Calculated properties

Task: estimate the r2SCAN result for TlLiMg3O4 (Cm).
Answer: Mg-site bond distance averaged over the first neighbor shell 2.054 Å